DFT results

Formula	Case	Method	Remark	Change in the ferromagnetic slab's spin moment on coating [μB per molecule]
bare Ni(111)	ordered monolayer of the phosphonic acid C2H7O3P (R-PO(OH)2 → RPO3H* + ½ H2, R = ethyl), 4.81 molecules per nm², 1 per cell	rev-vdW-DF2	not checked against measurements; uncertain by about 0.2 μB	0.2